Calculated properties

Within HSE06-D3(BJ)//r²SCAN+rVV10 with a ωB97M-V cluster correction, the reaction P(SiH3)3(g) + Cl* → P(SiH3)2* + SiH3Cl(g) (exchange with a surface group; the two bonds swap partners) at a surface Si atom on Cl/Si(111) (1.15 nm² supercell) (remark: not checked against measurements) is found to have an adsorption energy before reaction (negative if bound) of -0.42 eV, a reaction energy (from the separated reactants to the separated products) of 0.47 eV, a reaction energy (from the separated reactants to the adsorbed products, before desorption) of 0.19 eV and a desorption energy of the gaseous product of 0.29 eV.